Simulation summary

the gas-phase dissociation AlH(nBu)⁻ → AlH + nBu⁻ by ωB97M-V//ωB97X-D3(BJ) (remark: not checked against measurements) -> energy of dissociation at 0 K 2.70 eV